Computed values

Formula, Space group, Case, Theory, Remark, Result
4H-SiC, P63mc, "P on C's site next to interstitial C, on the hexagonal site of C, net spin 0 μB at charge +3 and 1 μB at charge +2, in a metastable form at charge +2", HISS, it has rearranged away from the named sites; the pair isn't bound at some charges; such values missed their lab check, "PL FWHM (0 K, electron capture, initial charge +3) 0.39 eV; emission FWHM at 0 K for hole capture in charge state +2 0.55 eV"
monoclinic ZrO₂, -, "C_O, on the O site with 3 Zr neighbours at a mean 2.09 Å, net spin 2 μB at charge +2 and 1 μB at charge +1, in a metastable form at charge +2", DD-r2SCAN, one charge is never the lowest (negative U); the host also self-traps holes; such values missed their lab check, emission FWHM at 0 K for hole capture in charge state +1 0.54 eV
alpha-Al₂O₃, R3̄c, "Bi-for-Al substitution, μ_tot(q = -1) = 1 μB, μ_tot(q = -2) = 0 μB", HISS, such values missed their lab check, emission FWHM at 0 K for hole capture in charge state -2 0.69 eV
Si, -, "nearest-neighbor Au_Si–Cᵢ pair, net spin 2 μB at charge +1 and 1 μB at charge 0", HISS, the same atoms are lower as another defect; the spin is unsure; such values missed their lab check, "PL FWHM (0 K, electron capture, initial charge +1) 0.10 eV"
ordered Hf₀.₅Zr₀.₅O₂, "Pc, no. 7", "nearest-neighbor Ga_Hf–V_O pair, on the O site with 2 Hf + 1 Zr neighbours at a mean 2.11 Å, net spin 0 μB at charge +1 and 1 μB at charge 0, in a metastable form at charge +1", DFT (r2SCAN), one charge is never the lowest (negative U); the host also self-traps holes; such values missed their lab check, emission FWHM at 0 K for hole capture in charge state 0 0.53 eV
baddeleyite-type HfO₂, -, "nearest-neighbor C_O–Si_Hf pair, on the O site with 4 Hf neighbours at a mean 2.20 Å, net spin 1 μB at charge -1 and 0 μB at charge -2", hybrid DFT (HSE06), one charge is never the lowest (negative U); such values missed their lab check, "PL FWHM (0 K, electron capture, initial charge -1) 0.52 eV"